Calculated properties

| Compound | Space group | System | Method | Remark | Result |
|---|---|---|---|---|---|
| L10 AuAg | - | biaxial ε<sub>∥</sub> = +1%, (100) plane | EAM (force field) | - | total energy per atom referenced to zero strain 1.929 meV atom⁻¹; mean biaxial stress (tension positive) 1.820 GPa |
| rhombohedral ordered Mg<sub>0.5</sub>Zn<sub>0.5</sub>O | R3m, rhombohedral | (0001) plane strained biaxially by +2.4%, remaining dimensions unchanged | r²SCAN+D3(BJ)-ATM | - | total energy per atom referenced to zero strain 13.43 meV atom⁻¹; mean biaxial stress (tension positive) 7.288 GPa |
| Cu2ZnSnS4 | I-42m | -1.6% uniaxial strain along [001] | DFT (LDA) | - | total energy per atom referenced to zero strain 0.892 meV atom⁻¹; tension-positive uniaxial stress -0.929 GPa |
| monoclinic Pd<sub>2</sub>Ni<sub>2</sub>GeSi<sub>3</sub> | Pm, monoclinic | biaxial ε<sub>∥</sub> = -2.4%, (010) plane | MACE-MPA-0 (machine-learned potential) | - | total energy per atom referenced to zero strain 7.040 meV atom⁻¹; mean biaxial stress (tension positive) -3.200 GPa |
| BaSrF2Cl2 | Imma | +0.5% uniaxial strain along [010] | PET-MAD-S 1.6 (machine-learned potential) | - | total energy per atom referenced to zero strain 0.091 meV atom⁻¹; tension-positive uniaxial stress 0.267 GPa |
| ε-In<sub>2</sub>S<sub>3</sub> | - | (10-10) plane strained biaxially by +2%, remaining dimensions unchanged | PET-OMat-S+D3(BJ) (machine-learned potential) | - | total energy per atom referenced to zero strain 8.739 meV atom⁻¹; mean biaxial stress (tension positive) 3.008 GPa |
| monoclinic TiIr<sub>3</sub>O<sub>8</sub> | C2/m, monoclinic | uniaxially strained by +3.6% along [010] | SevenNet-l3i5 (machine-learned potential) | - | total energy per atom referenced to zero strain 13.43 meV atom⁻¹; tension-positive uniaxial stress 11.60 GPa |
| Al2O3 | R3m | +0.75% biaxial strain in the (0001) plane | DFT (PBEsol) | - | total energy per atom referenced to zero strain 1.732 meV atom⁻¹; mean biaxial stress (tension positive) 3.979 GPa |
| monoclinic Mg<sub>4</sub>ZrSnO<sub>8</sub> | P2/m, monoclinic | biaxial ε<sub>∥</sub> = +4.5%, (001) plane | rigid-ion Morse (force field) | - | total energy per atom referenced to zero strain 22.33 meV atom⁻¹; mean biaxial stress (tension positive) 5.150 GPa |
| alpha-quartz SiO<sub>2</sub> | - | (11-20) plane strained biaxially by +1.5%, remaining dimensions unchanged | DFT (PBEsol) | - | total energy per atom referenced to zero strain 1.338 meV atom⁻¹; mean biaxial stress (tension positive) 1.333 GPa |
| monoclinic ZrSnSe<sub>4</sub> | C2/m, monoclinic | uniaxially strained by -1% along [001] | PBE+D3(BJ) | - | total energy per atom referenced to zero strain 0.602 meV atom⁻¹; tension-positive uniaxial stress -0.753 GPa |
| monoclinic ordered W<sub>0.5</sub>Mo<sub>0.5</sub>O<sub>3</sub> | P2<sub>1</sub>, monoclinic | uniaxially strained by -1.5% along [010] | PET-MAD-S 1.6 (machine-learned potential) | - | total energy per atom referenced to zero strain 1.605 meV atom⁻¹; tension-positive uniaxial stress -1.684 GPa |
| Mg4S2SeTe | P3m1 | -3% biaxial strain in the (0001) plane | PET-OMat-S (machine-learned potential) | - | total energy per atom referenced to zero strain 12.37 meV atom⁻¹; mean biaxial stress (tension positive) -2.550 GPa |
| monoclinic LaYSc<sub>2</sub>O<sub>6</sub> | Cm, monoclinic | biaxial ε<sub>∥</sub> = -1%, (001) plane | DFT (LDA) | - | total energy per atom referenced to zero strain 1.078 meV atom⁻¹; mean biaxial stress (tension positive) -1.275 GPa |
| orthorhombic KLaTi<sub>2</sub>O<sub>6</sub> | Amm2, orthorhombic | uniaxially strained by -1% along [001] | MACE-MPA-0+D3(BJ) (machine-learned potential) | doubtful | total energy per atom referenced to zero strain 1.011 meV atom⁻¹; tension-positive uniaxial stress -2.713 GPa |
| MgAg | R-3m | -3% biaxial strain in the (0001) plane | EAM (force field) | doubtful: it relaxed to a cell whose proportions differ from the given one's by over 8% | total energy per atom referenced to zero strain 16.41 meV atom⁻¹; mean biaxial stress (tension positive) -4.952 GPa |
| B11 TiAg | - | biaxial ε<sub>∥</sub> = +1.6%, (110) plane | EAM (force field) | - | total energy per atom referenced to zero strain 1.734 meV atom⁻¹; mean biaxial stress (tension positive) 0.872 GPa |
| orthorhombic Cs4InVP4 | I222, No. 23 | strained +4.5% in shear between [010] and [100] | MACE-MPA-0 (machine-learned potential) | - | total energy per atom referenced to zero strain 3.089 meV atom⁻¹; shear stress 0.622 GPa |
| orthorhombic VSbO<sub>5</sub> | Amm2, orthorhombic | under +6.75% shear between [001] and [010] | DFT (LDA) | - | total energy per atom referenced to zero strain 0.978 meV atom⁻¹; shear stress 0.649 GPa |
| cubic ZnS | - | uniaxially strained by +2% along [111] | PW91 | - | total energy per atom referenced to zero strain 2.552 meV atom⁻¹; tension-positive uniaxial stress 2.245 GPa |
| 4H-SiC | - | (0001) plane strained biaxially by +2.4%, remaining dimensions unchanged | EDIP (force field) | - | total energy per atom referenced to zero strain 20.82 meV atom⁻¹; mean biaxial stress (tension positive) 13.01 GPa |
| hexagonal BN | - | uniaxially strained by -0.8% along [11-20] | DFT (LDA) | - | total energy per atom referenced to zero strain 1.601 meV atom⁻¹; tension-positive uniaxial stress -7.079 GPa |
| monoclinic Sb<sub>4</sub>Se<sub>3</sub>SI<sub>4</sub> | Pm, monoclinic | uniaxially strained by -2% along [100] | PBE+D3(BJ) | - | total energy per atom referenced to zero strain 1.133 meV atom⁻¹; tension-positive uniaxial stress -0.577 GPa |
| α-LiAlO<sub>2</sub> | R-3m, rhombohedral | uniaxially strained by +0.5% along [0001] | rigid-ion Morse (force field) | - | total energy per atom referenced to zero strain 0.155 meV atom⁻¹; tension-positive uniaxial stress 1.242 GPa |